Simulation summary

Mg_i in luzonite Ga0.75Al0.25As (atomically ordered alloy) was studied in r2SCAN (remark: the guest may have taken a host atom's site), where its d_min(Mg–As), q = 0 equals 2.43 Å.